| Crystal | Symmetry | Theory | min. optical phonon freq. at Γ (imag. as negative) [cm-1] |
|---|---|---|---|
| Ba1 O6 Sr1 W1 Zn1 | F4̄3m | LDA+U | -102.0 |